DFT results

beta-Si$_3$N$_4$, O-Hf pair ($\mathrm{O_{N}}$–$\mathrm{Hf_{Si}}$), charge state +1, at the N site with 3 Si neighbors at 1.73 Å by r²SCAN → Bader atomic charge at a single Si site (distance to defect centre: 2.3 Å) 3.10 e, Bader atomic charge at a single Si site (distance to defect centre: 2.4 Å) 3.11 e, Bader atomic charge at a single N site (distance to defect centre: 2.4 Å) -2.10 e, Bader atomic charge at a single N site (distance to defect centre: 2.5 Å) -2.30 e, 2-atom average of the N net atomic charge (Bader) at 2.6 Å from the defect center -2.09 e, 2-atom average of the N net atomic charge (Bader) at 2.9 Å from the defect center -2.31 e